Calculated properties

Q: What does RPBE give for Be diffusion along the coincidence interface of Rh(111) with O-terminated α-quartz SiO2(0001) (matched at 13:4 surface cells, rotated by 13.9°, SiO2 strained by -1.5% and -1.5%) (remark: the same calculation in r2SCAN missed its lab check; an idealized interface)?
A: The energy penalty for substitutional occupancy by Be relative to its most stable state there is 1.13 eV and the excess energy of interstitial or interstitialcy Be over the most favorable Be state there is 0.00 eV.